* indium aluminum oxide InAlO₃ [R3m]: WC calculated band gap Eg 2.20 eV
* Tl-Mg-Bi compound TlMgBi [P4/nmm], using the KMgBi cell parameters: MS2 calculated band gap Eg 0.00 eV
* ZnSe (zinc(II) selenide) [F-43m], using the ZnS cell parameters: HSE06@PBE calculated band gap Eg 3.15 eV; vs observed: unstrained ZnSe (wurtzite, P63mc): band gap 2.8 eV (300 K, direct)
* wurtzite AlN [P63mc], +0.5% biaxial strain in the (0001) plane: PBE+D4 calculated band gap Eg 4.15 eV; vs observed: unstrained AlN (2H, P63mc): band gap 6.2 eV (direct)